Calculated properties

At the GGA-PBEsol level, a (010) slab of CdTlRbSe₂ [C2/m] (4.4 Å film) shows a mean distance to the nearest neighbour of 2.792 Å, a distance between the film's outermost nuclei of 3.037 Å and a shortest distance between two atoms of 2.537 Å.
According to HSE06 hybrid DFT, a (001) slab of K₂Rb₂OBr₂ [I4/mmm] (8.6 Å film) has a mean distance to the nearest neighbour of 2.888 Å, a distance between the film's outermost nuclei of 5.278 Å and a shortest distance between two atoms of 2.608 Å.